First-principles data

formula  case  functional  remark  Zn 2p core-level shift (CLS) from the mean Zn binding energy in the pristine film [eV]
amorphous InGaZnO4  Zn atom (neighbours O at 1.94, 1.96 and 2.08 Å; H at 1.58 Å; nearest metal Zn at 3.02 Å; 1.58 Å from the defect) at interstitial H (charge -1; as H on metal; nearest metals Zn at 1.6 Å, Zn at 1.7 Å, Zn at 3.0 Å, Ga at 3.1 Å and Zn at 3.2 Å)  r2SCAN ΔSCF  not checked against measurements; a learned potential made the glass; usually not the lowest form at this charge; without the cell's charged background, about 0.2 eV higher per unit of positive charge  -0.23